Calculated properties

The 119Sn Mössbauer effect in AlSnTaO₆ (P3̄1c, no. 163) was studied in r2SCAN, where its isomer shift (IS) at the Sn site relative to CaSnO₃ or SnO₂ equals 0.00 mm/s, its quadrupolar splitting for Sn equals 0.06 mm/s, its electric field gradient V_zz at Sn equals -0.74 ×10²¹ V/m² and its tin electric field gradient (EFG) asymmetry parameter equals 0.00.